{"compound": "tetragonal Ca2Ni3CuSn4 intermetallic", "space_group": "P-4m2", "method": "r2SCAN meta-GGA", "formation energy from the elements [eV per atom]": -0.4}
{"compound": "cubic Cs2LiMoF6 (cesium lithium molybdenum fluoride)", "space_group": "Fm-3m", "method": "r2SCAN+U", "NN Mo–F separation [Å]": 2.09, "NN Li–F separation [Å]": 2.24, "NN Cs–F separation [Å]": 3.06}
{"compound": "orthorhombic LaYPdCu intermetallic", "space_group": "Amm2", "method": "r2SCAN meta-GGA", "11 component of the elastic stiffness tensor in Voigt notation [GPa]": 95.7, "12 component of the elastic stiffness tensor in Voigt notation [GPa]": 54.9, "13 component of the elastic stiffness tensor in Voigt notation [GPa]": 61.1, "22 component of the elastic stiffness tensor in Voigt notation [GPa]": 88.3, "23 component of the elastic stiffness tensor in Voigt notation [GPa]": 55.7, "33 component of the elastic stiffness tensor in Voigt notation [GPa]": 88.8}
{"compound": "tetragonal V5Ni4Pd intermetallic", "space_group": "P4/mmm", "method": "r2SCAN meta-GGA", "N(E_F) [per eV per atom]": 0.81}